Computed values

Q: What does HSE06 ΔSCF on r2SCAN+rVV10 geometries give for a surface Si atom (bonded to Cl and 2 Si, and to O of the adsorbate; 1.9 Å below the adsorbate-free surface's top heavy atom; one of 2 alike) beside reacted H2O2 (split into H2O (with no bond to the surface) and O (on Si)) on silicon (100) surface in the 2×1 reconstruction with one chlorine atom bonded to each dimer atom (0.85 nm⁻² coverage) (remark: other products may be lower)?
A: The silicon 2p3/2 ionisation energy referred to the adsorbate-free surface's vacuum level after calibration against a single measured line is 106.71 eV and the Si 2p3/2 binding energy shift relative to the substrate peak is 1.64 eV.

Q: What does r2SCAN ΔSCF on r2SCAN+rVV10 geometries give for a surface Si atom (bonded to O and 2 C, and to O of the adsorbate; 1.4 Å below the adsorbate-free surface's top heavy atom) beside reacted benzaldehyde (turned into C8H9O (with CH3 from the slab, on Si)) on α-cristobalite SiO2(101) slab terminated by 2.4 Me3SiO and 2.4 OH groups per nm² of surface (0.61 nm⁻² coverage) (remark: its lab check passed, but had no case like this; one of several forms of this termination; other products may be lower)?
A: The silicon 2p3/2 ionisation energy referred to the adsorbate-free surface's vacuum level after calibration against a single measured line is 106.23 eV, the Si 2p3/2 binding energy shift relative to the substrate peak is -1.61 eV, the Si 2p3/2 XPS shift due to initial-state effects, measured from the substrate's own peak is -1.36 eV and the ΔBE_final(Si 2p3/2) vs. substrate peak is -0.25 eV.